Computed values

When Ti3CoPd2Ge3 (No. 38) is calculated with optB88-vdW, the density of states within about 0.2 eV of the Fermi level is 0.783 states/eV per atom.
We ran GGA-PBE on a 2D form of ScSbSe2Te and found that its mean in-plane Young's modulus of the sheet is 61.43 N/m.
We ran PET-OMat-S+D3(BJ) (machine-learned potential) on ordered In0.5Ga0.5Sb (No. 156) and found that its formation energy is -0.04 eV per atom.
When a 2D form of ordered PbS0.5Se0.5 (biaxially strained in plane by +0.5%) is calculated with HSE06@PBE, the ionization potential is 4.59 eV.
We ran r2SCAN+SOC on NbW3S8 (No. 194) and found that its density of states within about 0.4 eV of the Fermi level is 0.229 states/eV per atom.
When CdBe4S5 (No. 160) is calculated with PET-OMAD-S (machine-learned potential), the bulk modulus is 81 GPa.
When ordered K2Zn0.5Hg0.5Cl4 (No. 6) is calculated with GGA-PBEsol (remark: doubtful), the hole mass (harmonic mean over directions) is 1.315 m_e.
We ran GGA-PBEsol on Na2HfMoO6 (R3) (+1% uniaxial strain along [1-100]) and found that its mean transverse strain is -0.260 %.